We ran HSE06+D3 on CaHg3Cd3O6(OH)Cl (P-3m1) and found that its calculated smallest valence-to-conduction band separation at the same k-point is 2.35 eV, its calculated E_gap with SO coupling is 2.36 eV, its density is 7.32 g/cm^3 and its signed distance to the hull of all other phases (positive above) is 24 meV per atom.
When CoLiP (#62) is calculated with DFT (r2SCAN), the compression modulus is 127 GPa.
When Ti8ScN11 (#12) is calculated with DFT (r2SCAN), the ΔH_f is -1.73 eV/atom.
We ran hybrid DFT (HSE06) on HgAg2SiSe3S (#8) and found that its calculated smallest valence-to-conduction band separation at the same k-point is 1.28 eV and its calculated E_gap with SO coupling is 1.20 eV.